Q: What does rev-vdW-DF2 give for TaH3Cp adsorbed on N-terminated ε-TaN(10-11) (remark: this method missed its lab check)?
A: The formation energy referenced to solid Ta and gas-phase CH4 and H2 is 1.64 eV.

Task: estimate the rev-vdW-DF2 result for Pt in place of one Ir atom 3.8 Å below the Ir(100) surface (remark: this method missed its lab check on pure metals; the real surface reconstructs, unlike this one).
Answer: substitution energy of Pt for Ir relative to bulk Pt and bulk Ir 0.17 eV

Task: estimate the rev-vdW-DF2 result for ZrCp(NMe2)3 adsorbed on bare Ti(0001) (molecularly adsorbed at 0.84 per nm²) (remark: the program warned about an electronic state; at best metastable, as a reacted form is lower in r2SCAN+rVV10).
Answer: shortest bond length between an C atom of the adsorbate and an Ti atom of the surface 2.09 Å

Task: estimate the r²SCAN+rVV10 result for bis(acetylacetonato)dicarbonylruthenium adsorbed on OH-terminated amorphous Ta2O5 (4.7 OH nm⁻²) (A = 1.27 nm² per cell) (remark: not checked against measurements; crowded by its periodic images; one patch of a glass that a learned potential made; the slab has a lower form).
Answer: molecular ΔE_ads (negative for binding) -1.73 eV

Task: estimate the DFT-PBEsol result for wurtzite AlN with Gd on 16.7% of the cation sites ((0001) film at 0% biaxial strain, one quasi-random Al40Gd8N48 cell, uniform polarization reversal through the layered hexagonal structure) (remark: the same calculation in r2SCAN+rVV10 missed its lab check; real films switch at far lower fields).
Answer: intrinsic coercive field from the maximum slope of the switching path, forward 32.5 MV/cm and intrinsic coercive field from the maximum slope of the switching path, backward 31.8 MV/cm

Q: What does DFT-PBEsol give for wurtzite-structure Ga0.75Sc0.25N with 2.08% of its cation sites occupied by Lu (fully relaxed Ga35Sc12LuN48 supercell, one special quasi-random structure) (remark: the same calculation in r2SCAN+rVV10 missed its lab check)?
A: The εxx^∞ (x ⊥ c) is 6.19 and the ε∞ parallel to c is 6.37.

Task: estimate the r²SCAN+rVV10 result for Ce-alloyed polar Pca2₁ ZrO2 with Ce on 9.38% of cation sites (unstressed, one Zr29Ce3O64 special quasi-random structure, single-domain, long axis labelled 1, positive 3 along the polarization relative to the fluorite parent phase) (remark: not checked against measurements).
Answer: stress-form piezoelectric constant (e33) -1.84 C/m², stress-form piezoelectric constant (e31) -1.56 C/m², stress-form piezoelectric constant (e32) -1.85 C/m², stress-form piezoelectric constant (e15) -0.19 C/m² and stress-form piezoelectric constant (e24) 0.74 C/m²

Task: estimate the r²SCAN with a full core hole result for an O atom (neighbours Ga at 1.94 Å (which has 4 O), Ga at 1.98 Å (3 O), In at 2.23 Å (6 O), In at 2.41 Å (5 O); 1.71 Å from the defect) at an O vacancy (charge 0; the missing O was bonded to 1 In and 2 Ga; nearest metals Ga at 1.4 Å, In at 1.9 Å, Ga at 2.0 Å, In at 3.5 Å and In at 3.6 Å) in amorphous multicomponent oxide with In, Ga and Zn cations in a mole ratio of 4:1:1 (remark: such values missed their lab check; a learned potential made the glass).
Answer: shift in the O K-edge absorption threshold with respect to the same atom without the defect 0.18 eV and centre-of-gravity shift of the O K-edge absorption spectrum with respect to the same atom in the defect-free cell -0.27 eV

Task: estimate the scalar-relativistic r²SCAN result for a single gas-phase pair of neutral F and Sr atoms (lowest potential curve found, separated-atom asymptote set to zero) (remark: not checked against measurements).
Answer: interatomic potential energy U(r) at r = 0.45 Å 961.9 eV, interatomic potential energy U(r) at r = 0.5 Å 719.0 eV, interatomic potential energy U(r) at r = 0.6 Å 418.4 eV, interatomic potential energy U(r) at r = 0.7 Å 243.3 eV, interatomic potential energy U(r) at r = 0.8 Å 141.2 eV and interatomic potential energy U(r) at r = 0.9 Å 82.86 eV

Task: estimate the rev-vdW-DF2//r²SCAN+rVV10 result for MgCp2 adsorbed on dried amorphous SiO2, with strained, exposed Si and 1.4 free OH per nm² (coverage 0.69 per nm², reacted: split into MgC5H5 (on O) and C5H5 (on Si), 5 Mg-C bonds opened) (remark: the same calculation in r2SCAN+rVV10 missed its lab check; one small patch, and a learned potential made the glass; the surface is metastable, as it has a lower form; other products may be lower).
Answer: reaction energy for chemisorption from the gas, with reaction at the surface (negative = exothermic) -2.22 eV

Task: estimate the r²SCAN+rVV10 result for the reaction Ru(C6H6)(chd) → C12H13Ru* + H* (by C-H scission; Ru(C6H6)(chd) = (benzene)(1,3-cyclohexadiene)ruthenium) on clean W(110) surface (A = 1.13 nm² per cell) (remark: not checked against measurements).
Answer: reaction energy from the separated reactants to the adsorbed products, with the surface annealed -5.88 eV

Q: What does HSE06-D3(BJ)//r²SCAN+rVV10 with a ωB97M-V cluster correction give for the etch step (*Ge)2(*GeH)GeH + H2O(g) + H2O(g) → (*Ge)2GeH(OH) + *GeH2 + H2O(g) (H2O breaking the Ge-Ge dimer bond, with a second H2O as the proton's relay) on Ge(100)-2×1 with the dangling bond of every dimer atom saturated by one H (simulation cell of 1.28 nm²) (remark: r2SCAN+rVV10 missed its lab check on barriers)?
A: The activation energy from the adsorbed state is 1.29 eV, the barrier height relative to the separated reactants is 0.75 eV, the reverse activation energy relative to the adsorbed products is 1.07 eV and the largest forward energy span between any two states of the reaction profile, including desorption is 1.29 eV.

Q: What does DD-PBE0 give for Cl interstitial in amorphous Ga2O3 (at a site where it rests at charge -1 as a chloride ion, with Cl bonded to Ga at 2.30 Å, Fermi level at the conduction band minimum, against ½Cl2) (remark: a learned potential made the glass; not checked against measurements; one site in one model)?
A: The formation energy in charge state -1 is -1.65 eV.

Q: What does CCSD(T)//ωB97X-D3(BJ) give for the gas-phase dissociative ionization e⁻ + CHFBrI → CHFI + Br⁺ + 2 e⁻?
A: The 0 K thermochemical limit for the reaction is 14.39 eV.

Task: estimate the r²SCAN+rVV10//rev-vdW-DF2 result for the net reaction Rh(CH2CHCH2)3(g) + 18H2O(g) = Rh(s) + 9CO2(g) + (51/2)H2(g) (remark: this method missed its lab check, putting depositions too far uphill).
Answer: reaction energy (electronic) 9.43 eV, ΔG_rxn (200 °C, each gas at 1 bar) -2.89 eV, ΔG_rxn (300 °C, each gas at 1 bar) -4.53 eV and ΔG_rxn (400 °C, each gas at 1 bar) -6.24 eV

Task: estimate the r²SCAN + harmonic transition-state theory result for oxygen vacancy near the Al2O3/GaN(0001) interface (1.1 Å into the amorphous Al2O3 from interface 1, the Ga face, (0001), of GaN against Al2O3, total charge +1, reaction: H in the O vacancy → the vacancy + H on a nearby anion) (remark: one path at one site in one model; only H's modes are counted; no tunnelling; not checked against measurements).
Answer: ratio of forward rate constants for H and D, kf(H)/kf(D), at 125 °C 1.7, ratio of forward rate constants for H and D, kf(H)/kf(D), at 400 °C 1.5, reverse H/D kinetic isotope effect at 125 °C 5.4 and reverse H/D kinetic isotope effect at 400 °C 2.8

Q: What does DFT-r2SCAN give for N on O's site next to Sn on In's site in InGaZnO4 (space group P2/m) (with its cations ordered, in its lowest form at each charge) (remark: not checked against measurements)?
A: The V_rel (q = 0) is -0.1 Å3, the slope of the defect formation energy versus biaxial strain in the (001) plane (tensile positive) for charge state 0 is 42 meV/% and the slope of defect formation energy vs. axial tensile strain, uniaxial stress in the [100] direction, q = 0 is 15 meV/%.

Task: estimate the transition-state theory on ωB97M-V//r²SCAN+rVV10 result for the reaction OH* + AcOH → OAc* + H2O (AcOH = acetic acid) on amorphous HfO2 with 6.7 OH per nm² (1.19 nm² cell, gas at 10 Pa) (remark: r2SCAN+rVV10 missed its lab check on sticking probabilities; one patch of a glass that a learned potential made; with estimated vibrations).
Answer: log10 of the net rate per site in s⁻¹ at 150 °C, ignoring competing reactions 4.5, log10 of the net rate per site in s⁻¹ at 250 °C, ignoring competing reactions 4.5, log10 of the net rate per site in s⁻¹ at 350 °C, ignoring competing reactions 4.4 and log10 of the net rate per site in s⁻¹ at 450 °C, ignoring competing reactions 4.4

Task: estimate the r²SCAN-D4/SMD//B3LYP-D4 result for NH3-assisted hydrolysis of the Si–O bond in Si(CH3)(OH)2-OSiH3 (a low-k organosilicate cluster model) in aqueous solution (1 M etchant, 3 more waters treated explicitly, associative channel) (remark: this method missed its lab check).
Answer: Gibbs free energy of the reactant complex relative to the separated reactants at 25 °C 6.0 kJ mol⁻¹, free energy of TS1 (Si–O formation with H transfer) relative to the isolated reactants at 25 °C 50.6 kJ mol⁻¹, Gibbs free energy of the intermediate (adduct) relative to the separated reactants at 25 °C 53.7 kJ mol⁻¹, ΔG_TS2 relative to the free reactants (Si-O breaking, T = 25 °C) 62.7 kJ mol⁻¹ and Gibbs free energy of the product complex relative to the separated reactants at 25 °C 9.7 kJ mol⁻¹

Task: estimate the LDA on r²SCAN geometries result for the intrinsic stacking fault on (111) in SiC (space group F-43m) (under 3% tensile strain along the plane's normal, counting the work against that constant stress) (remark: not checked against measurements).
Answer: planar fault energy -25.3 mJ/m²

Q: What does DLPNO-CCSD(T)/CBS//B3LYP-D4 plus ωB97M-V/SMD solvation give for the aqueous cleavage of the Al-O bond of Al(OH)2(H2O)-OSi(OH)3 (a cluster model of a silicate of Al) by HF with H3O⁺ (3 further explicit waters, etchant at 1 mol/L, its parts already together, a path on which the metal first binds the new group) (remark: this method missed its lab check; includes the metal's uptake of water; the metal may hold too few waters; forms with a further bridge, which can be much lower, were left out)?
A: The Gibbs free energy of the reactant complex relative to the separated reactants at 25 °C is -41.0 kJ mol⁻¹, the free energy of TS1 (Al–F formation with H transfer) relative to the isolated reactants at 25 °C is -11.5 kJ mol⁻¹, the relative free energy ΔG of IM1 at 25 °C (bond still intact, new ligand other than water at the metal centre, separated reactants taken as zero) is -104.0 kJ mol⁻¹, the Gibbs energy ΔG at 25 °C of transition state 2 (2 hydrogen transfers) referenced to infinitely separated reactants is -55.4 kJ mol⁻¹, the Gibbs free energy of the second intermediate (bond intact, new non-water ligand on the metal) relative to the separated reactants at 25 °C is -68.6 kJ mol⁻¹ and the free energy at 25 °C of the third activated complex (cleavage of the Al-O bond) with the separated reactants taken as zero is -25.7 kJ mol⁻¹.

Task: estimate the r²SCAN+rVV10 result for Pca21-phase ZrO2 doped with 12.5% Y and 6.25% Ge (cation-site basis) and containing 3.12% compensating O vacancies (O-site basis) (fully relaxed Zr26Y4Ge2O62 supercell, one special quasi-random structure) (remark: the polar phase is strongly distorted).
Answer: density (ρ) 5.835 g cm⁻³ and effective polar phonon frequency ω_eff 250 cm⁻¹

Q: What does DFT-r2SCAN give for a free-standing [100] nanowire (d = 0.49 nm) of tantalum phosphide (TaP) (space group I4_1md) (modeled as a periodic Ta2P2 cell of 4 atoms) (remark: this method missed its lab check on elements' work functions; counted from a Fermi level inside its gap)?
A: The workfunction ϕ is 4.11 eV.

Task: estimate the ωB97X-D3(BJ) result for the gas-phase oxidative addition Ru(C2H5)Cp(CO) + CH4 → RuH(C2H5)(CH3)Cp(CO).
Answer: Hirshfeld (stockholder) charge of ruthenium in the product 0.37 e